{"formula": "intermetallic Hf₂Zr₂Al₃", "sg": "#191", "case": "under biaxial strain of +1% in the (0001) plane", "xc": "HSE06", "calculated E_gap [eV]": 0.00}
{"formula": "ordered Zr₀.₂Ti₀.₈Se₂", "sg": "#164", "case": "under 3 GPa", "xc": "rVV10", "calculated E_gap [eV]": 0.00}